At the GGA-PBE level, FeTeS (Pmn2_1) (remark: doubtful: it includes the strain energy of another functional's geometry) shows an E_mix (ref. FeTe2 and FeS2, both Pnnm) of 75.95 meV per atom.